[hybrid DFT (HSE06)] Sr(H2PO2)2 [C2/c]: electronic permittivity = 2.59, refractive index = 1.61, birefringence = 0.017, reflectance below the gap = 0.054, electronic polarisability = 10.9 Å³ per formula unit
[PBEsol+U] NiRhTeO6 [No. 102]: electronic permittivity = 9.81, ionic permittivity = 8.63, refractive index = 3.13, birefringence = 0.195, reflectance below the gap = 0.266, electronic polarisability = 17.2 Å³ per formula unit
[hybrid DFT (HSE06)] Y3TaO7 [No. 63]: electronic permittivity = 4.00, refractive index = 2.00, birefringence = 0.041, reflectance below the gap = 0.111, electronic polarisability = 17.3 Å³ per formula unit
[r2SCAN and r2SCAN+rVV10] CaSb2F12 [No. 5]: electronic permittivity = 2.08, ionic permittivity = 2.40, refractive index = 1.44, birefringence = 0.004, reflectance below the gap = 0.033, electronic polarisability = 13.3 Å³ per formula unit
[r2SCAN+U and HSE06] BaCo(SeO4)2 [R-3]: electronic permittivity = 3.09, ionic permittivity = 5.29, refractive index = 1.76, birefringence = 0.050, reflectance below the gap = 0.076, electronic polarisability = 16.2 Å³ per formula unit
[hybrid DFT (HSE06)] Rb6Te2O9 [No. 15]: electronic permittivity = 2.57, refractive index = 1.60, birefringence = 0.022, reflectance below the gap = 0.054, electronic polarisability = 29.0 Å³ per formula unit
[DFT (r2SCAN)] Ba8CaB6N12 [No. 221] (remark: has imaginary modes): electronic permittivity = 4.14, ionic permittivity = 14.3, refractive index = 2.04, birefringence = 0.000, reflectance below the gap = 0.116, electronic polarisability = 60.6 Å³ per formula unit
[r2SCAN+U and HSE06] NH5FeP3O10 [C2/c] (remark: has imaginary modes): electronic permittivity = 2.55, refractive index = 1.60, birefringence = 0.059, reflectance below the gap = 0.053, electronic polarisability = 18.1 Å³ per formula unit, highest polar longitudinal frequency = 3513 cm-1